## orthorhombic SnGe2SiO8 (space group Pmmm), -0.75% biaxial strain in the (001) plane
mBJ results
calculated smallest direct gap: 3.250 eV

## Sc3In3GaN7 (space group R3m), +2.25% biaxial strain in the (0001) plane, other dimensions held
SCAN results
hole mass (harmonic mean over directions): 0.495 m_e

## orthorhombic YSc2F9 (space group Cmmm)
DFT-PBEsol results
remark: doubtful
hole mass (harmonic mean over directions): 5.933 m_e

## CdMg4SSe4 (space group Imm2)
HSE06@PBE results
calculated band gap: 3.04 eV

## hexagonal WReSe2Te2 (space group P-6m2)
DFT (LDA) results
density of states within about 0.2 eV of the Fermi level: 0.472 states/eV per atom

## wurtzite SiGe (space group P63mc)
GFN1-xTB (tight binding) results
volume: 23.2 Å³/atom

## orthorhombic HfZrTi2O8 (space group C222), -1.5% uniaxial strain along [010]
PET-MAD-S 1.6 (machine-learned potential) results
energy relative to the unstrained cell: 1.187 meV/atom
uniaxial stress, positive in tension: -1.947 GPa

## PbSi3C6 (space group R3m)
rev-vdW-DF2 results
density: 5.390 g/cm³
mean distance to the nearest neighbour: 1.833 Å
lattice constant a: 2.805 Å
lattice constant c: 49.32 Å
mean distance from the Pb site to its 4 nearest neighbours: 2.633 Å

## rhombohedral Ir4GeSi3 (space group R3)
SevenNet-0 (machine-learned potential) results
lowest optical phonon at the zone centre (negative if imaginary): 61.56 cm⁻¹

## hexagonal GaScN2 (space group P-6m2)
DFT-PBE results
volume: 12.7 Å³/atom

## hexagonal Nb3C2 (space group P6_3/mmc)
AM05 results
density of states within about 0.2 eV of the Fermi level: 0.654 states/eV per atom

## CrN (space group P63/mmc)
DFT-PBE results
density of states within about 0.2 eV of the Fermi level: 0.711 states/eV per atom